Computed values

Crystal  System  Theory  Remark  Result
bare Ru(0001)  reaction HfCp(NMe2)3 → C11H22HfN3* + H* (by C-H scission; HfCp(NMe2)3 = (cyclopentadienyl)tris(dimethylamido)hafnium) at a full inhibitor layer of ethanol (bound by EtOH → C2H5O* + ½ H2; 5.7 per nm²), 1.57 nm² cell, gas at 10 Pa  transition-state theory on rev-vdW-DF2//r2SCAN+rVV10  not checked against measurements; an unconfirmed saddle; the inhibitors move aside, over an unknown barrier; with estimated vibrations  Arrhenius activation energy of the reaction from the adsorbed state (250 °C) 1.61 eV; log10 of the rate constant of the reaction from the adsorbed state in s⁻¹ (250 °C) -7.2; log10 of the reaction probability per collision (250 °C) -22.0
amorphous SiO$_{2}$ with 4.1 OH/nm²  reaction OH* + Hacac → acac* + H2O (Hacac = acetylacetone (enol)), surface cell area 1.45 nm², p = 10 Pa  transition-state theory on optB88-vdW//r2SCAN+rVV10  r2SCAN+rVV10 missed its lab check on sticking probabilities; a higher saddle may lie on the way; one patch of a glass that a learned potential made; the slab has a lower form  Arrhenius activation energy of the reaction from the adsorbed state (250 °C) 1.48 eV; log10 of the rate constant of the reaction from the adsorbed state in s⁻¹ (250 °C) -2.5; log10 of the reverse rate constant in s⁻¹ (250 °C) 9.6; log10 of the reaction probability per collision (250 °C) -8.8